Simulation summary

amorphous In-Ga-Zn oxide (In:Ga:Zn = 2:1:2), Zn atom (bonded to 4 O; 3.87 Å from the defect) at interstitial H (charge +1; as a hydroxyl; nearest metals In at 2.5 Å, Ga at 2.7 Å, In at 2.7 Å, In at 2.9 Å and Ga at 2.9 Å) by HSE06 on r2SCAN geometries (remark: such values missed their lab check; a learned potential made the glass) => ⁶⁷Zn quadrupolar coupling constant C_Q 15.4 MHz
BuPO3H2 adsorbed on dried amorphous SiO2, with strained, exposed Si and 1.4 free OH per nm², intact molecule, surface coverage 0.69 nm^-2 by RPBE-D3//r2SCAN+rVV10 (remark: the same calculation in r2SCAN+rVV10 missed its lab check; one small patch, and a learned potential made the glass; the surface is metastable, as it has a lower form; at best metastable, as a reacted form is lower in r2SCAN+rVV10) => adsorbate binding energy Eb (more negative = stronger binding) -2.09 eV
Ti-doped antipolar orthorhombic Pbca Hf0.5Zr0.5O2 with 6.25% of the cation sites occupied by Ti, on a (111) polar-phase template at 0% epitaxial strain, in its own energetically favored orientation, one Hf15Zr15Ti2O64 quasirandom configuration by r2SCAN+rVV10 (remark: not checked against measurements) => relative energy (polar Pca2_1 film = 0) -12.8 meV per formula unit
ZrO2 (P42/nmc), interstitial Si by HSE06 hybrid DFT (remark: a further charge may be stable; a lower state may be missing; this method missed its lab check) => most positive stable charge state 4 e